DFT results

Formula  Space group  Case  Method  Remark  Result  measured
rutile tin dioxide  P42/mnm  +2.4% biaxial strain in the (110) plane  PBEsol on HSE06 bands + SOC  -  mean mobility of electrons over crystal directions at room temperature 436.7 cm²/(V s); mean mobility of electrons parallel to the strained plane at room temperature 460.7 cm²/(V s); cross-plane electron mobility (normal to the strained plane, 300 K) 388.6 cm²/(V s)  SnO2 (P42/mnm): electron mobility 260 cm²/(V s) (single crystal, undoped)
LuTaS4  P2/c  -  PBEsol  doubtful  ε∞ (isotropic average) 11.33; directionally averaged long-wavelength refractive index 3.366  -
MgHgZn3S3Te2  Cm  -  MACE-MPA-0+D3(BJ) (machine-learned potential)  without LO-TO splitting  ω_max(Γ) 332 cm⁻¹  -
SbGeSi6  R3  -  vdW-DF  -  theoretical band gap 0.00 eV  -